Calculated properties

monoclinic Cu$_{3}$SnO$_{4}$ (#12) was studied in r²SCAN+U (remark: with a line 92% as strong at 421 cm⁻¹), where its frequency of the most intense IR-active mode equals 623 cm^-1. Within r²SCAN+U, orthorhombic Ca$_{3}$Cu$_{2}$O$_{5}$ (#71) (remark: with a line 85% as strong at 641 cm⁻¹) is found to have a frequency of the most intense IR-active mode of 519 cm^-1.